Calculations on tetragonal Ag1 Cl6 Fe1 Rb2 [I4/m, No. 87] (element: Fe) with PBEsol+U+V yield a mean Hubbard parameter U from linear-response calculations of 5.60 eV, a mean linear-response V (metal–ligand) of 0.38 eV and a PBEsol+U+V d-orbital weight at the VBM of 39 %.